Calculated properties

α-CsCl in Pm-3m, -0.5% biaxial strain in the (111) plane
functional: GW (G0W0 from PBE)
computed smallest direct gap: 7.810 eV
measured: unstrained CsCl (Pm-3m): band gap 8.4 eV (approximate, exciton absorption not clearly separated, optical absorption)

NaCu3HfSe4 in P-43m
functional: PBE
remark: doubtful: it includes the strain energy of another functional's geometry
formation energy: -0.67 eV/atom

ordered In0.5Ga0.5N in No. 115, -2% uniaxial strain along [100]
functional: PBEsol
volume: 13.2 Å³/atom

ordered In1.5Al0.5O3 in No. 146, -1.6% biaxial strain in the (0001) plane
functional: PBE
remark: doubtful
hole mass (harmonic mean over directions): 2.687 m_e